Calculated properties

formula	system	functional	remark	result
α-cristobalite SiO₂(101) with 4.9 Q3 silanols (single Si-OH) per nm²	reaction O-SiMe3* + H → O-SiMe2* + CH4 (ligand's removal by a hydrogen atom; following O-H* + SiMe3(NMe2) → O-SiMe3* + HNMe2; the grafted Si is bonded to one O of the surface), lateral cell area of 1.63 nm²	r²SCAN+rVV10	not checked against measurements; a lower path may exist	ΔE‡ (from the adsorbed state) 0.84 eV; saddle-point energy relative to the separated reactants 0.83 eV; energy barrier of the reverse surface reaction, from adsorbed products 1.65 eV
Si(100)-2×1 with both atoms of every dimer capped by a single H	reaction Si-H* + CoCp2 → Si-Co(C5H5)* + CpH (ligand exchange on a hydrogen-ended surface), lateral cell area of 1.18 nm²	HSE06-D3(BJ)//r²SCAN+rVV10	not checked against measurements; a spin crossing wasn't calculated; its electronic state is in doubt	ΔE‡ (from the adsorbed state) 1.04 eV; saddle-point energy relative to the separated reactants 0.44 eV; barrier for the back reaction out of an intermediate 0.23 eV; effective energy barrier including the desorption step (largest climb from any state to any later state) 1.19 eV